DFT results

compound	space group	system	functional	remark	activation energy of diffusion with equilibrium vacancies, Nb-rich [eV]	activation energy of diffusion with equilibrium vacancies, Si-rich [eV]
NbSi2	P6222	Li migration by the vacancy mechanism, on Si's site, paired with a vacancy of Si, rich limits set by the pure elements or spontaneous vacancies, ignoring other compounds	optB86b-vdW on r2SCAN geometries	the same calculation in r2SCAN missed its lab check; diffusion in real samples may be far faster	2.29	3.09